First-principles data

Crystal  Space group  Case  Theory  Remark  Result
In3Ga3S2Se4  Cm  -  PBE+D3(BJ)  -  shortest distance from Se to its first shell of neighbours 2.501 Å; longest distance from Se to its first shell of neighbours 2.629 Å
CdMnSe2  C2/m  -  PBEsol  -  shortest distance from Se to its first shell of neighbours 2.670 Å; longest distance from Se to its first shell of neighbours 2.829 Å
Zr2TiSSe5  Cm  -  r2SCAN+D3(BJ)  -  shortest distance from Se to its first shell of neighbours 2.577 Å; longest distance from Se to its first shell of neighbours 2.692 Å
Na2CdSnSe4  C2/m  -  PBEsol  -  shortest distance from Se to its first shell of neighbours 2.673 Å; longest distance from Se to its first shell of neighbours 3.056 Å
SnGeSe4  P-3m1  +4.5% shear strain between [0001] and [1-100]  PBE+D3(BJ)  doubtful  shortest distance from Se to its first shell of neighbours 2.583 Å
KFeSe2  C2/c  -  PBEsol  -  shortest distance from Se to its first shell of neighbours 2.308 Å; longest distance from Se to its first shell of neighbours 2.316 Å
Ge2Sb2SeTe4  Cm  -  r²SCAN  -  shortest distance from Se to its first shell of neighbours 2.620 Å; longest distance from Se to its first shell of neighbours 3.482 Å
Cd4S2SeTe  Cm  -  r²SCAN  -  shortest distance from Se to its first shell of neighbours 2.651 Å; longest distance from Se to its first shell of neighbours 2.692 Å
Cd4ZnSeS4  Cm  -  PBEsol  -  shortest distance from Se to its first shell of neighbours 2.602 Å; longest distance from Se to its first shell of neighbours 2.614 Å
Mo4S7Se  Cm  -  r2SCAN+D3(BJ)  -  shortest distance from Se to its first shell of neighbours 2.517 Å; longest distance from Se to its first shell of neighbours 2.520 Å
In2Ga2Se3Te  Cm  -  PBE+D3(BJ)  -  shortest distance from Se to its first shell of neighbours 2.478 Å; longest distance from Se to its first shell of neighbours 2.677 Å
Pb2SiSe4  P21/c  -  r²SCAN  -  shortest distance from Se to its first shell of neighbours 2.272 Å; longest distance from Se to its first shell of neighbours 2.289 Å
Tl3AsSe2S  Cm  -  PBEsol  -  shortest distance from Se to its first shell of neighbours 2.427 Å; longest distance from Se to its first shell of neighbours 2.427 Å
SnGe3Se3Te  Pm  -  rev-vdW-DF2  -  shortest distance from Se to its first shell of neighbours 2.578 Å; longest distance from Se to its first shell of neighbours 2.832 Å
Ge2SeTe  Pmn21  +3.38% [001]/[010] shear strain  r2SCAN+rVV10  doubtful: two programs disagree under rev-vdW-DF2  shortest distance from Se to its first shell of neighbours 2.537 Å
BiSbSeTe2  Cm  -  r2SCAN+D3(BJ)  -  shortest distance from Se to its first shell of neighbours 2.709 Å; longest distance from Se to its first shell of neighbours 3.285 Å